Calculated properties

1. NdSF(001)/SnO2(100) stack: r²SCAN+rVV10 with HSE06 band edges (remark: 4f levels left out) valence offset (film less substrate) 1.73 eV, conduction offset (film less substrate) 0.931 eV
2. Fm-3m SnTe(100) on P4/nmm Bi2OS2(001): r²SCAN+rVV10 with HSE06 band edges valence offset (film less substrate) 1.51 eV, conduction offset (film less substrate) 0.829 eV
3. I-42d AgAlTe2(110) on Imma Zn2SnO4(010) [spinel (110)]: r²SCAN+rVV10 with HSE06 band edges valence offset (film less substrate) 2.02 eV, conduction offset (film less substrate) 1.17 eV
4. HfS2(0001)/CuSbS2(001) stack: r²SCAN+rVV10 with HSE06 band edges valence offset (film less substrate) -0.875 eV, conduction offset (film less substrate) -0.669 eV
5. R-3c LaAlO3(10-14) on P21/c LaTaO4(100): r²SCAN+rVV10 with HSE06 band edges valence offset (film less substrate) 0.474 eV, conduction offset (film less substrate) 0.719 eV
6. Cmcm Gd3NbO7(010) on C2/c BiVO4(010): r²SCAN+rVV10 with HSE06 band edges (remark: 4f levels left out) valence offset (film less substrate) 1.01 eV, conduction offset (film less substrate) 2.13 eV
7. Pnma GeSe(100) on Fm-3m SrO(100), fit 2: r²SCAN+rVV10 with HSE06 band edges valence offset (film less substrate) 1.65 eV, conduction offset (film less substrate) -1.80 eV
8. CdZnTe2(001) [zincblende (100)]/Cu2HgSiTe4(001) stack: r²SCAN+rVV10 with HSE06 band edges valence offset (film less substrate) 0.202 eV, conduction offset (film less substrate) 1.04 eV
9. Pn-3m SiC2N4(110) on Pnma Sb2S3(100): r²SCAN+rVV10 with HSE06 band edges valence offset (film less substrate) -1.91 eV, conduction offset (film less substrate) 1.87 eV
10. P63mc AlN(11-20) on R-3c CaCO3(10-14): r²SCAN+rVV10 with HSE06 band edges valence offset (film less substrate) 1.08 eV, conduction offset (film less substrate) -0.409 eV
11. K2PtS2(001)/NaF(100) stack: r²SCAN+rVV10 with HSE06 band edges valence offset (film less substrate) 4.94 eV, conduction offset (film less substrate) -1.49 eV
12. Ca3AsN(110)/YPO4(100) stack: r²SCAN+rVV10 with HSE06 band edges valence offset (film less substrate) 5.38 eV, conduction offset (film less substrate) -0.861 eV
13. CaCN2(01-12)/trigonal SiO2(10-10) stack: r²SCAN+rVV10 with HSE06 band edges valence offset (film less substrate) 2.72 eV, conduction offset (film less substrate) -0.293 eV
14. SrMg2As2(0001)/Cu2CdSnTe4(101) stack: r²SCAN+rVV10 with HSE06 band edges valence offset (film less substrate) 0.00936 eV, conduction offset (film less substrate) 1.36 eV
15. rhombohedral InSe(0001)/AgInS2(101) stack: r²SCAN+rVV10 with HSE06 band edges valence offset (film less substrate) 0.402 eV, conduction offset (film less substrate) 0.0723 eV
16. ZnSiN2(010)/Sr2Si(001) stack, coincidence cell 2: r²SCAN+rVV10 with HSE06 band edges valence offset (film less substrate) -2.56 eV, conduction offset (film less substrate) 1.52 eV
17. Fm-3m PbF2(110) on I-42d CuGaTe2(110): r²SCAN+rVV10 with HSE06 band edges valence offset (film less substrate) -3.21 eV, conduction offset (film less substrate) 1.02 eV
18. hexagonal MoTe2(0001)/InSe(0001) (P-6m2) stack: r²SCAN+rVV10 with HSE06 band edges valence offset (film less substrate) 0.503 eV, conduction offset (film less substrate) 0.611 eV
19. Ge(110)/NaCl(100) stack, coincidence cell 2: r²SCAN+rVV10 with HSE06 band edges valence offset (film less substrate) 3.08 eV, conduction offset (film less substrate) -2.93 eV
20. MgF2(100)/Ba5Sb4(100) stack, coincidence cell 3: r²SCAN+rVV10 with HSE06 band edges valence offset (film less substrate) -6.80 eV, conduction offset (film less substrate) 2.12 eV
21. Ta2O5(100)/Ba5Ta4O15(0001) stack: r²SCAN+rVV10 with HSE06 band edges valence offset (film less substrate) -0.493 eV, conduction offset (film less substrate) -0.154 eV
22. MgH2(100)/Si(100) stack, coincidence cell 3: r²SCAN+rVV10 with HSE06 band edges valence offset (film less substrate) -2.57 eV, conduction offset (film less substrate) 1.20 eV
23. CsGeI3(11-20)/GaSb(110) stack: r²SCAN+rVV10 with HSE06 band edges valence offset (film less substrate) -1.28 eV, conduction offset (film less substrate) -0.830 eV
24. P-3m1 MgAl2C2(0001) on I4/mmm Pr2O2Te(101): r²SCAN+rVV10 with HSE06 band edges (remark: 4f levels left out) valence offset (film less substrate) 0.151 eV, conduction offset (film less substrate) 0.430 eV
25. GaAs(110)/BaSe(100) stack: r²SCAN+rVV10 with HSE06 band edges valence offset (film less substrate) 0.770 eV, conduction offset (film less substrate) -0.591 eV
26. Zn3Mo2O9(001)/Dy2O2Te(102) stack: r²SCAN+rVV10 with HSE06 band edges (remark: 4f levels left out) valence offset (film less substrate) -3.00 eV, conduction offset (film less substrate) -0.266 eV
27. Bi2O2Se(101)/ZrSiO4(100) stack: r²SCAN+rVV10 with HSE06 band edges valence offset (film less substrate) 2.69 eV, conduction offset (film less substrate) -2.85 eV
28. R-3m Ba2NF(0001) on I41/amd ZrSiO4(100): r²SCAN+rVV10 with HSE06 band edges valence offset (film less substrate) 4.65 eV, conduction offset (film less substrate) -0.00211 eV
29. cubic GeTe(110)/Sc2Te3(001) stack: r²SCAN+rVV10 with HSE06 band edges valence offset (film less substrate) 0.0317 eV, conduction offset (film less substrate) -0.0155 eV
30. P-3m1 SnSe2(0001) on P4/nmm BiOBr(001): r²SCAN+rVV10 with HSE06 band edges valence offset (film less substrate) 1.36 eV, conduction offset (film less substrate) -0.168 eV
31. SnO(001)/Ga2AsP(112) [zincblende (110)] stack, coincidence cell 4: r²SCAN+rVV10 with HSE06 band edges valence offset (film less substrate) 0.718 eV, conduction offset (film less substrate) -0.800 eV
32. I4122 CdAs2(100) on P-3m1 PtS2(0001): r²SCAN+rVV10 with HSE06 band edges valence offset (film less substrate) 0.769 eV, conduction offset (film less substrate) 0.478 eV